Computed values

DFT (r2SCAN) gives the Ba-Cu-Ga compound Ba2CuGa3 (Pmm2) a volume of 27.8 Å³ per atom.